| crystal | space group | system | theory | length of lattice vector a [Å] | unit-cell edge length b [Å] | c [Å] | ρ [g/cm³] | ⟨d$_{NN}$⟩ [Å] | minimum first-shell coordination distance d$_{min}$ of Na [Å] |
|---|---|---|---|---|---|---|---|---|---|
| Na$_{4}$SiGeO$_{6}$ | Cm, No. 8 | at a pressure of 3 GPa | GGA-PBE | 6.154 | 10.68 | 4.857 | 3.003 | 1.879 | 2.261 |